Simulation summary

According to r²SCAN+rVV10//rev-vdW-DF2, C6H6 adsorbed on Mo(321) (remark: the same calculation in rev-vdW-DF2 missed its lab check on binding energies) has a harmonic ΔG_ads at 200 °C, 10 Pa of -1.64 eV, a harmonic ΔG_ads at 300 °C, 10 Pa of -1.38 eV and a harmonic ΔG_ads at 400 °C, 10 Pa of -1.12 eV.
According to ωB97M-V//ωB97X-D3(BJ), the gas-phase dissociative ionization e⁻ + Fe(CO)3(SMe2) → Fe(CO)2(SMe2) + CO⁺ + 2 e⁻ (remark: not checked against measurements; a ground state's spin is unsure) has a thermochemical threshold Eth(0 K) of 15.60 eV.
At the DFT (PBEsol) level, the band of the rock of CH3 bonded to N (the 3rd highest in wavenumber of 4 such; one mode per cell) at the reacting site after the step O-H* + O-Hf(C5H5)(NMe2)2* → (O)2Hf(C5H5)(NMe2)* + HNMe2 (earlier: HfCp(NMe2)3 binds at O-H and loses NMe2 as HNMe2) on amorphous SiO2 surface carrying 4.1 × 10¹⁴ OH/cm² (lateral cell size 1.5 nm²) (remark: not checked against measurements; one small patch, and a learned potential made the glass; the product may have lower forms) shows an absolute IR intensity A per cell (E-field perpendicular to the surface) of 0.2 km/mol.
According to HSE06 on r²SCAN geometries, an O atom (bonded to 2 In and 2 Zn; 3.19 Å from the defect) at interstitial H (charge -1; as a hydroxyl; nearest metals Zn at 2.5 Å, Ga at 2.8 Å, In at 2.9 Å, Zn at 3.0 Å and Ga at 3.1 Å) in amorphous InGaZnO4 (cooled at 270 K/ps) (remark: such values missed their lab check; a learned potential made the glass; metals trap two of the electrons, and in HSE06 such forms are almost never as stable as charge +1; includes a lasting rearrangement of the glass) has a ¹⁷O C_Q of 1.82 MHz.
According to scalar-relativistic LDA, an isolated system of one neutral calcium atom and one neutral cobalt atom (lowest-lying state found, central collision (b = 0), energy in the centre-of-mass frame) (remark: not checked against measurements) has a closest-approach distance at 1000 eV of 0.502 Å and a closest-approach distance at 3000 eV of 0.3355 Å.
At the scalar-relativistic MP2 level, an isolated system of one neutral silver atom and one neutral iodine atom (CM-frame energies, classical scattering off the repulsive wall of the lowest electronic state found) (remark: not checked against measurements) shows a MTCS at 100 eV of 5.35 Å².
According to one-shot HSE06 on r²SCAN+rVV10 orbitals and geometries, a vacuum-separated Hf0.5Zr0.5O2 (-101) slab containing 8 cation layers and constructed from the monoclinic structure (space group P21/c) (interleaved Hf and Zr planes, top and bottom surfaces each with 1 HCl adsorbed per 35 Å² cell) (remark: this method missed its lab check; sensitive to the arrangement of H; the k-mesh can miss a band edge) has an ionisation potential from the bulk valence band maximum averaged over the two faces of 8.84 eV.
According to r2SCAN meta-GGA, a one-monolayer-thick SnS nanosheet adopting the SnS structure type (at +2% strain along the zigzag axis with the other axis held, uniform polarization reversal at fixed lattice) (remark: not checked against measurements) has a ferroelectric switching barrier of 157.89 meV per 4-atom cell.